Computed values

With DFT (r2SCAN), we obtain for SrScO5As [No. 15] a rms displacement along one axis at 298 K (Sr) of 0.106 Å, a rms displacement along one axis at 298 K (Sc) of 0.077 Å, a rms displacement along one axis at 298 K (As) of 0.069 Å and a rms displacement along one axis at 298 K (O) of 0.097 Å.
With DFT (r2SCAN), we obtain for PbBAsO5 [No. 144] a rms displacement along one axis at 298 K (Pb) of 0.106 Å, a rms displacement along one axis at 298 K (B) of 0.082 Å, a rms displacement along one axis at 298 K (As) of 0.080 Å and a rms displacement along one axis at 298 K (O) of 0.116 Å.
Calculations on HgK3Rb3F8 [No. 166] with DFT (r2SCAN) yield a rms displacement along one axis at 298 K (Rb) of 0.144 Å, a rms displacement along one axis at 298 K (K) of 0.139 Å, a rms displacement along one axis at 298 K (Hg) of 0.120 Å and a rms displacement along one axis at 298 K (F) of 0.143 Å.
Calculations on B35 SnCo with DFT (r2SCAN) yield a rms displacement along one axis at 298 K (Co) of 0.076 Å and a rms displacement along one axis at 298 K (Sn) of 0.077 Å.
With DFT (r2SCAN), we obtain for Ti2CaBaO6 [No. 38] a rms displacement along one axis at 298 K (Ba) of 0.073 Å, a rms displacement along one axis at 298 K (Ca) of 0.092 Å, a rms displacement along one axis at 298 K (Ti) of 0.065 Å and a rms displacement along one axis at 298 K (O) of 0.087 Å.
With DFT (r2SCAN), we obtain for ε-Cu3Sn [Pmmn] a rms displacement along one axis at 298 K (Cu) of 0.103 Å and a rms displacement along one axis at 298 K (Sn) of 0.085 Å.
With DFT (r2SCAN), we obtain for CaRbH3 [No. 221] a rms displacement along one axis at 298 K (Rb) of 0.151 Å, a rms displacement along one axis at 298 K (Ca) of 0.104 Å and a rms displacement along one axis at 298 K (H) of 0.211 Å.
With r²SCAN+rVV10, we obtain for NaSn(C2O4)F·H2O [P-1] a rms displacement along one axis at 298 K (Na) of 0.155 Å, a rms displacement along one axis at 298 K (Sn) of 0.141 Å, a rms displacement along one axis at 298 K (H) of 0.202 Å, a rms displacement along one axis at 298 K (C) of 0.137 Å, a rms displacement along one axis at 298 K (O) of 0.160 Å and a rms displacement along one axis at 298 K (F) of 0.151 Å.
With DFT (r2SCAN), we obtain for GaNiZrLi [No. 216] a rms displacement along one axis at 298 K (Li) of 0.103 Å, a rms displacement along one axis at 298 K (Zr) of 0.064 Å, a rms displacement along one axis at 298 K (Ni) of 0.073 Å and a rms displacement along one axis at 298 K (Ga) of 0.071 Å.
With DFT (r2SCAN), we obtain for SnSrBa [No. 62] a rms displacement along one axis at 298 K (Ba) of 0.139 Å, a rms displacement along one axis at 298 K (Sr) of 0.125 Å and a rms displacement along one axis at 298 K (Sn) of 0.121 Å.
With DFT (r2SCAN), we obtain for CuLiO2 [No. 12] a rms displacement along one axis at 298 K (Li) of 0.123 Å, a rms displacement along one axis at 298 K (Cu) of 0.073 Å and a rms displacement along one axis at 298 K (O) of 0.088 Å.
Calculations on TmPS [No. 62] with DFT (r2SCAN) yield a rms displacement along one axis at 298 K (Tm) of 0.072 Å, a rms displacement along one axis at 298 K (P) of 0.082 Å and a rms displacement along one axis at 298 K (S) of 0.072 Å.
With DFT (r2SCAN), we obtain for Cu2BaSe2 [No. 139] a rms displacement along one axis at 298 K (Ba) of 0.125 Å, a rms displacement along one axis at 298 K (Cu) of 0.161 Å and a rms displacement along one axis at 298 K (Se) of 0.111 Å.
With DFT (r2SCAN), we obtain for PtPdF6 [No. 14] a rms displacement along one axis at 298 K (Pd) of 0.095 Å, a rms displacement along one axis at 298 K (Pt) of 0.088 Å and a rms displacement along one axis at 298 K (F) of 0.126 Å.
With DFT (r2SCAN), we obtain for La2SiO4CN2 [No. 14] a rms displacement along one axis at 298 K (La) of 0.077 Å, a rms displacement along one axis at 298 K (Si) of 0.071 Å, a rms displacement along one axis at 298 K (C) of 0.087 Å, a rms displacement along one axis at 298 K (O) of 0.099 Å and a rms displacement along one axis at 298 K (N) of 0.098 Å.
With DFT (r2SCAN), we obtain for hexagonal YO3H3 [No. 176] a rms displacement along one axis at 298 K (Y) of 0.077 Å, a rms displacement along one axis at 298 K (O) of 0.095 Å and a rms displacement along one axis at 298 K (H) of 0.185 Å.